Crystal & Space group & System & Method & Energy of hydrolysis to HI [eV per H₂O] \\
\hline
Rb2PtI6 & I4/m, no. 87 & anion: I & r²SCAN+rVV10 & 1.13 \\
SrBiI & I4/mmm, no. 139 & anion: I & r²SCAN+rVV10 & 0.64 \\